Simulation summary

RbAu5P2 (space group R3m) was studied in the learned potential PET-MAD, where its E(lowest other structure found) − E(crystal) from an ML potential at its own optimized geometries equals -162 meV/atom.

Within the learned potential PET-MAD, YScCl3 (space group C2/m) is found to have an E(lowest other structure found) − E(crystal) from an ML potential at its own optimized geometries of 86 meV/atom.

Within the learned potential PET-MAD, Cs6OTe2 (space group Fm-3m) is found to have an E(lowest other structure found) − E(crystal) from an ML potential at its own optimized geometries of 18 meV/atom.